First-principles data

compound	case	method	remark	log10 of the relative uptake rate on Ru(0001) versus SiO2 at 150 °C	log10 of the relative uptake rate on Ru(0001) versus SiO2 at 250 °C
bare Ru(0001) surface relative to amorphous SiO2 with 4.1 OH nm⁻²	initial uptake of tricarbonyl(1,3-cyclohexadiene)ruthenium after the inhibitor butylphosphonic acid (100 Pa; a full layer wherever it stays), p_precursor = 10 Pa	transition-state theory on optB88-vdW//r2SCAN+rVV10 (no better than guessing on published processes)	r2SCAN+rVV10 missed its lab check on sticking probabilities; first steps on ideal surfaces, not a film's selectivity; one patch of a glass that a learned potential made; the slab has a lower form; this approach missed its lab check on selectivity; uptake on Ru(0001) is rough; uptake on SiO2 is rough	-56.7	-46.6